Simulation summary

Within G0W0 from r2SCAN (with r2SCAN's spin-orbit coupling added), CsSiTe3 in Cc is found to have a theoretical spin-orbit-corrected G0W0 minimum direct gap of 2.09 eV and a theoretical G₀W₀+SOC gap difference E$_{g}$(direct) − E$_{g}$(fundamental) of 0.00 eV.
tetragonal CuAg$_{5}$Al$_{2}$ in P4/mmm, no. 123 was studied in r2SCAN+rVV10, where its net magnetic moment μ equals 0.00 μB per atom.
Within r2SCAN, tetragonal NaDyPb$_{2}$ in P4/mmm, no. 123 (remark: 4f moments left out; the magnetic order is undecided) is found to have a net magnetic moment μ of 0.05 μB per atom.
rhombohedral CaSiH in R$\bar{3}$m, no. 166 was studied in r2SCAN+rVV10, where its average volume per atom equals 17.2 A^3/atom.